β-tin Si (I41/amd); PET-OMAD-S (machine-learned potential) (remark: without LO-TO splitting); highest zone-center phonon frequency 341 cm-1; vs measured: Si (Fd-3m): highest zone-centre phonon = 520 cm⁻¹ (Raman scattering)
zincblende ZnS (F4̄3m), at 9 GPa; PBEsol on HSE06 bands + SOC; electron mobility at 300 K (mean over directions) 495.0 cm²/(V s); hole mobility at 300 K (mean over directions) 65.71 cm²/(V s); vs measured: ZnS (sphalerite, F-43m) at ambient pressure: electron mobility = 180 cm²/(V s) (298 K); ZnS (β, zincblende, F-43m) at ambient pressure: hole mobility = 10 cm²/(V s)
hcp Ag (P6₃/mmc), at 1.5 GPa; r²SCAN; resistivity times mean free path, ρλ (in the basal plane) 8.154 10⁻¹⁶ Ω m²; resistivity times mean free path, ρλ (along c) 8.807 10⁻¹⁶ Ω m²
CsCl-type CoAl; DFT-LDA (remark: without LO-TO splitting); highest zone-center phonon frequency 348 cm-1